DFT results

| compound | system | functional | remark | result |
|---|---|---|---|---|
| freestanding (100)-oriented monoclinic HfO₂ (P21/c) thin film with a thickness of 6 cation layers | pristine surface, (2×1) cell | HSE06 on r²SCAN+rVV10 geometries | not checked against measurements; the k-mesh can miss a band edge | average ionization potential of the two surfaces 8.28 eV; electron affinity averaged over both surfaces 3.02 eV; computed E_gap (counting any surface states) 5.2 eV |
| isolated slab with 8 metal-atom layers built from bulk non-polar Pbcn ZrO₂ in the (011) orientation | top and bottom surfaces each with 3 H₂O added per 38 Å², Miller indices of the 5.0 × 5.6 × 5.2 Å cell | one-shot HSE06 on r²SCAN+rVV10 orbitals and geometries | this method missed its lab check; the Pbcn crystal isn't quite a minimum; sensitive to the arrangement of H; the k-mesh can miss a band edge | bulk-referenced ionization potential on the side with the higher vacuum level 7.63 eV; IE from the bulk valence band edge (lower-E_vac face) 7.10 eV |
| a free-standing (001) film of 6 cation layers cut from polar orthorhombic (Pca21) Hf0.5Zr0.5O2 | polar axis c, Hf and Zr in alternate planes, with 1 × (NH2⁻ added on the positive face and H⁺ added on the negative face) per 26 Å² cell | r²SCAN+rVV10 | the same calculation in HSE06 missed its lab check; sensitive to the arrangement of H; the k-mesh can miss a band edge | bulk-referenced ionization potential of the positively polarized surface 5.53 eV; E_vac − E_VBM(bulk) at the negative polar surface 6.76 eV |